1. AgAlSO<sub>5</sub> [C2/c, #15]: DFT (r2SCAN) density ρ 4.612 g/cm³, mean nearest-neighbour distance 1.650 angstrom, unit-cell parameter a 6.794 angstrom, b-axis length 8.594 angstrom, lattice constant c 6.680 angstrom, β (conventional cell) 114.3 deg
2. In<sub>4</sub>Ga<sub>3</sub>Sb<sub>3</sub>As<sub>4</sub> [R3m, #160]: DFT (r2SCAN) density ρ 5.499 g/cm³, mean nearest-neighbour distance 2.600 angstrom, unit-cell parameter a 4.327 angstrom, lattice constant c 74.51 angstrom, average Sb-site bond length (4 nearest neighbors) 2.729 angstrom
3. Ag<sub>2</sub>HgGeTe<sub>4</sub> [I-42m, #121]: DFT (r2SCAN) density ρ 6.424 g/cm³, mean nearest-neighbour distance 2.694 angstrom, unit-cell parameter a 6.377 angstrom, lattice constant c 12.71 angstrom, average Ge-site bond length (4 nearest neighbors) 2.628 angstrom
4. vacancy-ordered double perovskite Cs<sub>2</sub>ZrI<sub>6</sub>: hybrid DFT (HSE06) density ρ 4.373 g/cm³, mean nearest-neighbour distance 3.164 angstrom, unit-cell parameter a 11.93 angstrom, average Zr-site bond length (6 nearest neighbors) 2.862 angstrom; vs observed: a = 11.613 Å (K2PtCl6 type)
5. BiPO<sub>4</sub> [I4<sub>1</sub>/a, #88]: DFT (PBEsol) density ρ 7.199 g/cm³, mean nearest-neighbour distance 1.701 angstrom, unit-cell parameter a 4.906 angstrom, lattice constant c 11.65 angstrom, average P-site bond length (4 nearest neighbors) 1.557 angstrom; vs observed: BiPO4 (P21/m): density 6.323 g/cm³
6. ordered Cd<sub>0.2</sub>Mg<sub>0.6</sub>Zn<sub>0.2</sub>S<sub>0.4</sub>Te<sub>0.6</sub> [Cm, #8]: DFT (r2SCAN) density ρ 4.083 g/cm³, mean nearest-neighbour distance 2.529 angstrom, unit-cell parameter a 14.37 angstrom, b-axis length 4.313 angstrom, lattice constant c 10.58 angstrom, β (conventional cell) 120.1 deg
7. TaRhAu<sub>2</sub> [P4/mmm, #123]: DFT (r2SCAN) density ρ 17.20 g/cm³, mean nearest-neighbour distance 2.841 angstrom, unit-cell parameter a 4.054 angstrom, lattice constant c 3.982 angstrom, average Au-site bond length (12 nearest neighbors) 2.850 angstrom
8. ZrSiSb<sub>2</sub> [Amm2, #38]: DFT (r2SCAN) density ρ 6.749 g/cm³, mean nearest-neighbour distance 2.709 angstrom, unit-cell parameter a 4.002 angstrom, b-axis length 4.097 angstrom, lattice constant c 10.89 angstrom, average Si-site bond length (7 nearest neighbors) 2.812 angstrom
9. HgHfBr6 [R-3]: DFT (PBEsol) density ρ 6.101 g/cm³, mean nearest-neighbour distance 2.625 angstrom, unit-cell parameter a 6.663 angstrom, lattice constant c 18.23 angstrom, average Br-site bond length (2 nearest neighbors) 2.705 angstrom
10. Hg<sub>2</sub>Zn<sub>4</sub>Se<sub>3</sub>Te<sub>3</sub> [P3m1, #156]: DFT (r2SCAN) density ρ 6.386 g/cm³, mean nearest-neighbour distance 2.571 angstrom, unit-cell parameter a 4.273 angstrom, lattice constant c 21.09 angstrom, average Hg-site bond length (4 nearest neighbors) 2.720 angstrom
11. Zr<sub>2</sub>CdZn<sub>6</sub> [P6/mmm, #191]: DFT (r2SCAN) density ρ 7.442 g/cm³, mean nearest-neighbour distance 2.644 angstrom, unit-cell parameter a 7.520 angstrom, lattice constant c 3.131 angstrom, average Cd-site bond length (14 nearest neighbors) 2.987 angstrom
12. AuAlSe2 [P-4m2]: r2SCAN+rVV10 density ρ 6.980 g/cm³, mean nearest-neighbour distance 2.598 angstrom, unit-cell parameter a 4.005 angstrom, lattice constant c 5.664 angstrom, average Au-site bond length (8 nearest neighbors) 2.715 angstrom
13. Ca<sub>3</sub>GaO [Pm-3m, #221], (001)-plane biaxial strain: -1.6%: DFT (r2SCAN) (remark: doubtful: the k-mesh, or the interpolation on it, may be too coarse) density ρ 3.202 g/cm³, mean nearest-neighbour distance 2.558 angstrom, maximum first-shell bond length around gallium 3.372 angstrom, perpendicular strain ε<sub>⊥</sub> along the (001) normal 1.388 %
14. ScFe<sub>2</sub>In [Fm-3m, #225]: DFT (PBEsol) density ρ 7.446 g/cm³, mean nearest-neighbour distance 2.699 angstrom, unit-cell parameter a 6.233 angstrom, average Sc-site bond length (8 nearest neighbors) 2.699 angstrom
15. Ge<sub>2</sub>PN<sub>3</sub> [P2<sub>1</sub>, #4]: DFT (PBEsol) (remark: doubtful) density ρ 5.309 g/cm³, mean nearest-neighbour distance 1.706 angstrom, unit-cell parameter a 4.736 angstrom, b-axis length 5.268 angstrom, lattice constant c 5.474 angstrom, avg. NN distance (P) 1.736 angstrom
16. MgCu<sub>2</sub>S<sub>2</sub>Se [I-4m2, #119]: DFT (PBEsol) density ρ 4.161 g/cm³, mean nearest-neighbour distance 2.282 angstrom, unit-cell parameter a 3.836 angstrom, lattice constant c 15.97 angstrom, average Cu-site bond length (4 nearest neighbors) 2.293 angstrom
17. BaMg<sub>8</sub>As<sub>6</sub> [R-3, #148]: DFT (PBEsol) density ρ 3.757 g/cm³, mean nearest-neighbour distance 2.670 angstrom, unit-cell parameter a 7.502 angstrom, lattice constant c 21.26 angstrom, mean first-shell distance at the Mg site 2.993 angstrom
18. Sc2Au2CuZnAl2 [P-4m2]: DFT (r2SCAN) density ρ 8.406 g/cm³, mean nearest-neighbour distance 2.761 angstrom
19. In<sub>4</sub>PbGe<sub>3</sub>Te<sub>4</sub> [Cm, #8]: r2SCAN+rVV10 density ρ 5.895 g/cm³, mean nearest-neighbour distance 2.685 angstrom, unit-cell parameter a 24.79 angstrom, b-axis length 4.283 angstrom, lattice constant c 7.434 angstrom, β (conventional cell) 95.47 deg
20. KNaSiF<sub>6</sub> [P312, #149]: DFT (r2SCAN) density ρ 2.500 g/cm³, mean nearest-neighbour distance 1.868 angstrom, unit-cell parameter a 5.449 angstrom, lattice constant c 5.274 angstrom, average Si-site bond length (6 nearest neighbors) 1.698 angstrom
21. W<sub>2</sub>IrPt [Cmmm, #65]: DFT (r2SCAN) density ρ 20.72 g/cm³, mean nearest-neighbour distance 2.738 angstrom, unit-cell parameter a 5.476 angstrom, b-axis length 8.069 angstrom, lattice constant c 2.739 angstrom, average Pt-site bond length (12 nearest neighbors) 2.777 angstrom
22. BaSnN<sub>2</sub> [P4/nmm, #129]: DFT (r2SCAN) density ρ 6.594 g/cm³, mean nearest-neighbour distance 2.228 angstrom, unit-cell parameter a 4.109 angstrom, lattice constant c 8.472 angstrom, average Sn-site bond length (5 nearest neighbors) 2.186 angstrom
23. ZrSi<sub>2</sub> [P6<sub>2</sub>22, #180]: DFT (r2SCAN) density ρ 4.907 g/cm³, mean nearest-neighbour distance 2.693 angstrom, unit-cell parameter a 5.005 angstrom, lattice constant c 6.896 angstrom, minimum Zr–neighbor distance d<sub>min</sub> 2.740 angstrom; vs observed: ZrSi2 (Cmcm): density 4.9 g/cm³ (theoretical density)
24. ordered Cu<sub>2</sub>Si<sub>0.5</sub>Ge<sub>0.5</sub>Se<sub>3</sub> [Cm, #8]: DFT (r2SCAN) density ρ 5.418 g/cm³, mean nearest-neighbour distance 2.347 angstrom, unit-cell parameter a 6.792 angstrom, b-axis length 11.64 angstrom, lattice constant c 6.792 angstrom, β (conventional cell) 108.8 deg
25. BeAg2SiS4 [I-4]: DFT (r2SCAN) density ρ 4.140 g/cm³, mean nearest-neighbour distance 2.232 angstrom, unit-cell parameter a 5.628 angstrom, lattice constant c 9.651 angstrom, average Si-site bond length (4 nearest neighbors) 2.138 angstrom
26. Au2In2BiSb [R3m]: DFT (r2SCAN) density ρ 10.22 g/cm³, mean nearest-neighbour distance 2.880 angstrom, unit-cell parameter a 4.621 angstrom, lattice constant c 25.15 angstrom, average Bi-site bond length (4 nearest neighbors) 3.036 angstrom
27. ordered PdSe<sub>0.75</sub>S<sub>1.25</sub> [P3m1, #156]: r2SCAN+D3(BJ) density ρ 6.256 g/cm³, mean nearest-neighbour distance 2.420 angstrom, unit-cell parameter a 7.258 angstrom, lattice constant c 4.788 angstrom, Se–neighbour distance averaged over the 3 closest atoms 2.494 angstrom, S–neighbour distance averaged over the 3 closest atoms 2.411 angstrom
28. ordered GdAs<sub>0.2</sub>Sb<sub>0.8</sub> [I4/mmm, #139]: DFT (PBEsol) density ρ 7.876 g/cm³, mean nearest-neighbour distance 3.004 angstrom, unit-cell parameter a 4.319 angstrom, lattice constant c 30.47 angstrom, average Gd-site bond length (6 nearest neighbors) 3.053 angstrom
29. ZnCu<sub>5</sub> [P4/mmm, #123]: DFT (PBEsol) density ρ 9.105 g/cm³, mean nearest-neighbour distance 2.521 angstrom, unit-cell parameter a 2.567 angstrom, lattice constant c 10.61 angstrom, average Zn-site bond length (12 nearest neighbors) 2.572 angstrom
30. Li<sub>2</sub>TlBiI<sub>4</sub>Br<sub>2</sub> [P1, #1]: DFT (r2SCAN) density ρ 4.755 g/cm³, mean nearest-neighbour distance 2.906 angstrom, unit-cell parameter a 7.375 angstrom, b-axis length 7.383 angstrom, lattice constant c 9.017 angstrom, average Li-site bond length (6 nearest neighbors) 2.963 angstrom
31. Cu<sub>2</sub>MgSiSe<sub>2</sub>Te<sub>2</sub> [C2, #5]: DFT (r2SCAN) density ρ 4.971 g/cm³, mean nearest-neighbour distance 2.436 angstrom, unit-cell parameter a 12.67 angstrom, b-axis length 5.919 angstrom, lattice constant c 5.902 angstrom, β (conventional cell) 116.6 deg
32. VReS₃Se [No. 156]: r2SCAN+D3(BJ) density ρ 6.548 g/cm³, mean nearest-neighbour distance 2.381 angstrom, unit-cell parameter a 3.196 angstrom, lattice constant c 11.82 angstrom, average Re-site bond length (6 nearest neighbors) 2.444 angstrom